DFT results

Q: What does r2SCAN give for substitutional vanadium on the Ti site in cesium hexafluorotitanate(IV) (Cs<sub>2</sub>TiF<sub>6</sub>) (space group Fm-3m) (substituted fraction x = 1/4)?
A: The cell spin magnetic moment is 1 μB and the largest local spin magnetic moment μ<sub>spin</sub> is 0.868 μB.

Task: estimate the r2SCAN result for substitutional vanadium on the Cr site (6-fold site) in Cr<sub>3</sub>AgO<sub>8</sub> (space group P-1) (substituted fraction x = 1/9).
Answer: cell spin magnetic moment 8 μB and largest local spin magnetic moment μ<sub>spin</sub> 2.411 μB

Q: What does r2SCAN give for a neutral Te-site vacancy (VTe) (5-fold site) in Sr<sub>2</sub>HfTe<sub>4</sub> (space group Pbam) (supercell of 28 atoms) (remark: doubtful: the moment doesn't fit the electron count, so bands are partly filled on this k-mesh)?
A: The cell spin magnetic moment is 1.335 μB and the largest local spin magnetic moment μ<sub>spin</sub> is 0.236 μB.

Q: What does HLE17 give for O substituting for N (site 1 of 3) in Mg2TiSiN4 (space group Pmn21) (1 in 16)?
A: The cell spin magnetic moment is 1 μB and the largest local spin magnetic moment μ<sub>spin</sub> is 0.925 μB.

Q: What does B1WC give for a neutral P vacancy in PdSi3P4 (space group I-42m) (32-atom cell) (remark: doubtful)?
A: The cell spin magnetic moment is 0.500 μB and the largest local spin magnetic moment μ<sub>spin</sub> is 0.106 μB.

Task: estimate the LDA result for As substituting for S (site 4 of 4) in RbSbS2 (space group P-1) (1 in 16).
Answer: cell spin magnetic moment 1.004 μB

Q: What does r2SCAN+rVV10 give for a neutral Ge vacancy (site 5 of 5) in Si8Ge5Sn3 (space group P3m1) (64-atom cell) (remark: doubtful: the moment doesn't fit the electron count, so bands are partly filled on this k-mesh)?
A: The cell spin magnetic moment is 0.676 μB and the largest local spin magnetic moment μ<sub>spin</sub> is 0.199 μB.

Q: What does BEEF-vdW give for substitutional Zn on the Si site (ZnSi) in β-trisilicon tetranitride (space group P6<sub>3</sub>/m) (substituted fraction x = 1/12) (remark: doubtful: the moment doesn't fit the electron count, so bands are partly filled on this k-mesh)?
A: The cell spin magnetic moment is 1.24 μB and the largest local spin magnetic moment μ<sub>spin</sub> is 0.334 μB.

Task: estimate the r2SCAN+rVV10 result for substitutional Co on the Au site (CoAu) in BaLaAuTe<sub>3</sub> (space group Cmcm) (substituted fraction x = 1/6).
Answer: cell spin magnetic moment 2 μB and largest local spin magnetic moment μ<sub>spin</sub> 1.924 μB

Q: What does HLE16 give for substitutional Cd on the In site (CdIn) (site 1 of 2) in ordered In<sub>0.5</sub>Al<sub>0.5</sub>N (space group Pmm2) (substituted fraction x = 1/12)?
A: The cell spin magnetic moment is 0.998 μB and the largest local spin magnetic moment μ<sub>spin</sub> is 0.295 μB.

Q: What does PBEsol give for substitutional As on the Te site (AsTe) (site 1 of 5) in Pb<sub>6</sub>SnSe<sub>2</sub>Te<sub>5</sub> (space group I4mm) (dopant: As, 10%) (remark: doubtful)?
A: The cell spin magnetic moment is 0.250 μB and the largest local spin magnetic moment μ<sub>spin</sub> is 0.125 μB.

Q: What does mBEEF give for a neutral Mg vacancy in LiMgFeO3 (space group C2) (36-atom cell)?
A: The cell spin magnetic moment is 2 μB and the largest local spin magnetic moment μ<sub>spin</sub> is 4.053 μB.

Task: estimate the r2SCAN result for substitutional Mo on the Ru site (MoRu) in Ba<sub>3</sub>ZrRu<sub>2</sub>O<sub>9</sub> (space group P6<sub>3</sub>/mmc) (substituted fraction x = 1/4) (remark: doubtful).
Answer: cell spin magnetic moment 1.998 μB and largest local spin magnetic moment μ<sub>spin</sub> 0.731 μB

Task: estimate the B1WC result for Br substituting for O (site 3 of 3) in Ba2LaRuO6 (space group P-1) (1 in 18) (remark: not the ground state).
Answer: cell spin magnetic moment 8 μB and largest local spin magnetic moment μ<sub>spin</sub> 2.070 μB

Task: estimate the PBEsol result for a neutral Cu interstitial (Cu<sub>i</sub>) in 2H-zinc monosulfide (supercell of 36 atoms) (remark: doubtful).
Answer: cell spin magnetic moment 0.500 μB and largest local spin magnetic moment μ<sub>spin</sub> 0.069 μB

Q: What does PBEsol give for a neutral Zn-site vacancy (VZn) in BeZnTe<sub>2</sub> (space group P-4m2) (supercell of 32 atoms) (remark: doubtful: the moment doesn't fit the electron count, so bands are partly filled on this k-mesh)?
A: The cell spin magnetic moment is 0.889 μB and the largest local spin magnetic moment μ<sub>spin</sub> is 0.074 μB.

Q: What does PBEsol give for Mo substituting for Sb in YCd2SbO6 (space group R3) (1 in 4)?
A: The cell spin magnetic moment is 0.926 μB and the largest local spin magnetic moment μ<sub>spin</sub> is 0.504 μB.

Task: estimate the r2SCAN result for substitutional Na on the Ti site (NaTi) in baddeleyite-type titanium(IV) oxide (substituted fraction x = 1/8).
Answer: cell spin magnetic moment 3 μB and largest local spin magnetic moment μ<sub>spin</sub> 0.683 μB

Q: What does r2SCAN give for substitutional As on the Se site (AsSe) (next to 4 La and 1 Se) in lanthanum diselenide (LaSe<sub>2</sub>) (space group C2/m) (substituted fraction x = 1/16)?
A: The cell spin magnetic moment is 1 μB and the largest local spin magnetic moment μ<sub>spin</sub> is 0.300 μB.

Task: estimate the r2SCAN+D3(BJ)-ATM result for substitutional Zn on the Ga site (ZnGa) in GaAl<sub>2</sub>B<sub>2</sub>N<sub>5</sub> (space group Imm2) (substituted fraction x = 1/5).
Answer: cell spin magnetic moment 1 μB and largest local spin magnetic moment μ<sub>spin</sub> 0.251 μB

Task: estimate the PBEsol result for Zn substituting for Al (site 3 of 3) in Sc2InAl3N6 (space group Pmm2) (1 in 12) (remark: doubtful: the moment doesn't fit the electron count, so bands are partly filled on this k-mesh).
Answer: cell spin magnetic moment 0.623 μB and largest local spin magnetic moment μ<sub>spin</sub> 0.096 μB

Q: What does mTASK give for substitutional Li on the In site (LiIn) in corundum-type diindium trioxide (space group R-3c) (dopant: Li, 25%)?
A: The cell spin magnetic moment is 2 μB and the largest local spin magnetic moment μ<sub>spin</sub> is 0.420 μB.

Task: estimate the N12-SX result for substitutional Br on the S site (BrS) (2-fold site) in RbFeS<sub>2</sub> (space group C2/m) (substituted fraction x = 1/20).
Answer: cell spin magnetic moment 1 μB and largest local spin magnetic moment μ<sub>spin</sub> 3.172 μB

Task: estimate the r2SCAN result for substitutional Ti on the In site (TiIn) in ε-diindium trisulfide (substituted fraction x = 1/16) (remark: doubtful: the run may have ended in a false, metastable or unconverged electronic or spin state).
Answer: cell spin magnetic moment 0.926 μB and largest local spin magnetic moment μ<sub>spin</sub> 0.741 μB

Q: What does HSE06 give for substitutional Mn on the Ti site (MnTi) (14-fold site) in Ti<sub>6</sub>CoGa<sub>2</sub> (space group P-62m) (dopant: Mn, 8.33%) (remark: doubtful)?
A: The cell spin magnetic moment is 0.229 μB.

Task: estimate the HSEsol result for substitutional N on the Se site (N<sub>Se</sub>) (next to 1 Sn and 2 V) in VSnS<sub>2</sub>Se<sub>2</sub> (space group Cm) (substituted fraction x = 1/12).
Answer: cell spin magnetic moment 5.266 μB and largest local spin magnetic moment μ<sub>spin</sub> 1.443 μB

Q: What does r2SCAN+rVV10 give for Ru substituting for Sc in wolframite-type ScTaO4 (space group P2/c) (1 in 4)?
A: The cell spin magnetic moment is 1 μB and the largest local spin magnetic moment μ<sub>spin</sub> is 0.705 μB.

Task: estimate the LDA result for Mn substituting for Nb (site 1 of 2) in Nb3Ni5Sb5 (space group C2) (1 in 6) (remark: doubtful: the moment doesn't fit the electron count, so bands are partly filled on this k-mesh).
Answer: cell spin magnetic moment 2.11 μB and largest local spin magnetic moment μ<sub>spin</sub> 3.028 μB

Q: What does HISS give for substitutional C on the O site (CO) (site 2 of 3) in CaTi2O4-type triiron tetraoxide (substituted fraction x = 1/24)?
A: The cell spin magnetic moment is 6 μB and the largest local spin magnetic moment μ<sub>spin</sub> is 4.183 μB.

Q: What does MGGAC give for a neutral Cs-site vacancy (VCs) in CsCO<sub>3</sub> (space group R-3c) (supercell of 40 atoms) (remark: doubtful: the moment doesn't fit the electron count, so bands are partly filled on this k-mesh)?
A: The cell spin magnetic moment is 3.257 μB and the largest local spin magnetic moment μ<sub>spin</sub> is 0.313 μB.

Task: estimate the PBEsol result for substitutional Ca on the Ti site (CaTi) (site 1 of 2) in barium metatitanate (BaTiO<sub>3</sub>) (space group C222<sub>1</sub>) (substituted fraction x = 1/6) (remark: doubtful).
Answer: cell spin magnetic moment 2 μB and largest local spin magnetic moment μ<sub>spin</sub> 0.446 μB

Task: estimate the LDA result for substitutional P on the Se site (P<sub>Se</sub>) (site 2 of 2) in V<sub>2</sub>CrS<sub>4</sub>Se<sub>2</sub> (space group P3m1) (substituted fraction x = 1/8) (remark: doubtful: the moment doesn't fit the electron count, so bands are partly filled on this k-mesh).
Answer: cell spin magnetic moment 7.207 μB and largest local spin magnetic moment μ<sub>spin</sub> 0.818 μB